DFT results

Formula  Space group  Case  Method  Result
alpha-Al2O3  R-3c  C on Al's site, charge +1, C relaxed off the site  DFT-r2SCAN  distance r(C–O) to the 3 nearest O atoms adjacent to C or to its site before relaxation 1.30 angstrom; k_stretch(C–O) for the 3 nearest O neighbouring C or its starting site 29.7 eV/Å²; d(C–O) for the 4th–6th nearest O atoms among those neighbouring C or its original site 2.76 angstrom; longitudinal spring constant between carbon and its 4th through 6th nearest oxygen atoms among the neighbors of its relaxed and initial positions -1.0 eV/Å²
m-O2Zr  -  substitutional carbon on the zirconium site, neutral, C relaxed off-center, resembling a vacancy-interstitial pair  DFT-r2SCAN  distance r(C–O) to the 2 nearest O atoms adjacent to C or to its site before relaxation 1.28 angstrom; k_stretch(C–O) for the 2 nearest O neighbouring C or its starting site 36.8 eV/Å²; interatomic distance from C to its 3rd nearest O among the neighbours of C and of its original site 1.31 angstrom; C–O stretching force constant for the 3rd nearest O among the neighbors of C and of its initial site 29.0 eV/Å²; distance r(C–O) to the 4th nearest O (counting atoms neighbouring C or its site before relaxation) 2.58 angstrom; C–O stretching force constant for the 4th nearest O among the neighbors of C and of its initial site -0.2 eV/Å²